DFT results

PET-OMAD-S (machine-learned potential) run on monoclinic Nb5Hf (C2/m, no. 12) finished: formation energy per atom = 0.0 eV atom⁻¹
TM run on cubic BaSrZnWO6 (F-43m, no. 216) finished: formation energy per atom = -2.5 eV atom⁻¹
HSE06 run on tetragonal RuRh3Sn8 (P422, no. 89) finished: formation energy per atom = -0.4 eV atom⁻¹
MS-B86bl run on hexagonal YNbN2 (P63/mmc, no. 194) finished: formation energy per atom = -1.4 eV atom⁻¹
r²SCAN run on orthorhombic Co4In3Ge (Pmmm, no. 47) finished: formation energy per atom = 0.2 eV atom⁻¹
PET-OMat-S (machine-learned potential) run on cubic KSrSb (F-43m, no. 216) finished: formation energy per atom = -0.7 eV atom⁻¹
r²SCAN run on trigonal Ba3S2Se (P-3m1, no. 164) finished: formation energy per atom = -2.4 eV atom⁻¹
HSE06 run on Sb2O2Se (I4/mmm) (remark: doubtful: it includes the strain energy of another functional's geometry) finished: formation energy per atom = -0.8 eV atom⁻¹
PBEsol run on monoclinic Te3SeO8 (Pm, no. 6) (remark: doubtful: it includes the strain energy of another functional's geometry) finished: formation energy per atom = -0.8 eV atom⁻¹
MS2 run on tetragonal CuAgZnSiSe4 (I-4, no. 82) (remark: doubtful: it includes the strain energy of another functional's geometry) finished: formation energy per atom = -0.3 eV atom⁻¹
r²SCAN+D3(BJ) run on orthorhombic ordered YIn0.5Ga0.5N2 (Amm2, no. 38) finished: formation energy per atom = -0.9 eV atom⁻¹
r²SCAN run on In3B4P4As3 (R3m) finished: formation energy per atom = 0.1 eV atom⁻¹
TM run on rhombohedral Ce2Rh (R-3m, no. 166) finished: formation energy per atom = -0.3 eV atom⁻¹
HSE06 run on Ta5Ru (P4/mmm) (remark: doubtful: it includes the strain energy of another functional's geometry) finished: formation energy per atom = -0.3 eV atom⁻¹
r²SCAN run on CoNi2Ga3 (P4/mmm) finished: formation energy per atom = -0.3 eV atom⁻¹
r²SCAN+rVV10 run on monoclinic ordered Cd2Ta0.5Nb0.5N3 (C2, no. 5) finished: formation energy per atom = -0.4 eV atom⁻¹